Calculated properties

Task: estimate the r²SCAN result for CuMnWO6 in P42nm.
Answer: average copper spin moment with its induced spin polarisation included 0.96 μB and average manganese spin moment with its induced spin polarisation included 2.91 μB

Q: What does r²SCAN give for rhombohedral YRuF6 in R-3, no. 148?
A: The average ruthenium spin moment with its induced spin polarisation included is 1 μB.

Task: estimate the r²SCAN+U result for cubic potassium hexafluoromolybdate(III) in Fm-3m, no. 225.
Answer: average molybdenum spin moment with its induced spin polarisation included 3 μB

Q: What does r²SCAN give for tetragonal Zr2FeIr2CuAl2 in P-4m2, no. 115?
A: The average iron spin moment with its induced spin polarisation included is 1.85 μB.

Q: What does r²SCAN+U give for Rb4CaMn3F12 in Im-3m?
A: The average manganese spin moment with its induced spin polarisation included is 5 μB.

Task: estimate the r²SCAN result for A15 Ta3Au in Pm-3n.
Answer: average tantalum spin moment with its induced spin polarisation included 0.14 μB

Q: What does r²SCAN give for orthorhombic ScVAl in Imma, no. 74?
A: The average vanadium spin moment with its induced spin polarisation included is 2.64 μB.

Task: estimate the r²SCAN+U result for rhombohedral SrMn(CO3)2 in R-3, no. 148.
Answer: average manganese spin moment with its induced spin polarisation included 5 μB

Q: What does r²SCAN give for kullerudite (nickel diselenide)?
A: The average nickel spin moment with its induced spin polarisation included is 1.5 μB.

Task: estimate the r²SCAN result for V3Mn2Al3 in Immm.
Answer: average manganese spin moment with its induced spin polarisation included 2.91 μB

Task: estimate the r²SCAN+U result for monoclinic NaSrCrO4 in P2_1/m, no. 11.
Answer: average chromium spin moment with its induced spin polarisation included 1 μB

Q: What does r²SCAN give for tetragonal CaMnNiP2 in I-4m2, no. 119?
A: The average manganese spin moment with its induced spin polarisation included is 3.39 μB.

Q: What does r²SCAN give for thiospinel MnSc2S4?
A: The average manganese spin moment with its induced spin polarisation included is 5 μB.

Task: estimate the r²SCAN+U result for tetragonal BaSr2CoO5 in I4/mcm, no. 140.
Answer: average cobalt spin moment with its induced spin polarisation included 5 μB

Task: estimate the r²SCAN result for trigonal CaMn2Sb2 in P-3m1, no. 164.
Answer: average manganese spin moment with its induced spin polarisation included 4.71 μB

Q: What does r²SCAN give for monoclinic AgZr(BO3)2 in C2/c, no. 15?
A: The average silver spin moment with its induced spin polarisation included is 1 μB.